According to scalar-relativistic r²SCAN, an isolated system of one neutral copper atom and one neutral indium atom (lowest-lying state found, unrestricted orbitals) has an expectation value of the S² operator with the atoms 0.7 Å apart of 2.01, an expectation value of the S² operator with the atoms 0.8 Å apart of 2.01, an expectation value of the S² operator with the atoms 0.9 Å apart of 2.02, an expectation value of the S² operator with the atoms 1 Å apart of 2.02, an expectation value of the S² operator with the atoms 1.1 Å apart of 2.04 and an expectation value of the S² operator with the atoms 1.2 Å apart of 2.03.

According to HSE06 ΔSCF on r²SCAN+rVV10 geometries, an N atom (in C4H12N2Si; bonded to 2 C and Si) of the adsorbed product of the step O-SiH(NMe2)2* + H → O-Si(NMe2)2* + H2 (earlier: SiH(NMe2)3 binds at O-H and loses NMe2 as HNMe2) on α-cristobalite SiO2(101) with 4.9 single silanols per nm² (coverage 0.61 per nm²) (remark: not checked against measurements; the product may have lower forms) has a N 1s core-level shift relative to N bonded to 2 C and Si in gas-phase SiH(NMe2)3 of 0.36 eV.